Formula, Symmetry, System, Theory, E_vac − E_CBM [eV]
AgMgF3, R-3c, "(01-12) surface, ending in F over Mg, from the bulk band edges", HSE06, 3.2